Simulation summary

## NiRhZnIn (Pmmm)
DFT-r2SCAN results
optical reflectivity R at 450 nm: 45 %
optical reflectivity R at 550 nm: 55 %
optical reflectivity R at 633 nm: 57 %
optical reflectivity R at 650 nm: 57 %

## Zr₅Fe₄Rh (P4/mmm)
DFT-r2SCAN results
optical reflectivity R at 450 nm: 49 %
optical reflectivity R at 550 nm: 50 %
optical reflectivity R at 633 nm: 51 %
optical reflectivity R at 650 nm: 52 %